{"compound": "CaMg2Sn3", "space_group": "Cmmm", "method": "r2SCAN", "states at the Fermi level [per eV per atom]": 0.37}
{"compound": "CrCo3As4", "space_group": "#6", "method": "r2SCAN", "states at the Fermi level [per eV per atom]": 0.38}
{"compound": "NiPd3", "space_group": "Pm-3m", "method": "r2SCAN", "states at the Fermi level [per eV per atom]": 1.29}
{"compound": "CuMnFeS4", "space_group": "#91", "method": "r2SCAN", "states at the Fermi level [per eV per atom]": 0.067}